Calculated properties

[rev-vdW-DF2] tBuNH2 adsorbed on bare NiSi(010), in the setting Pnma, whose b is the shortest axis, associative (non-dissociative) adsorption at 0.89 nm⁻² (remark: the thin slab distorts; the surface is metastable, as it has a lower form): shortest interfacial N-Si bond, adsorbate N to substrate Si = 1.96 Å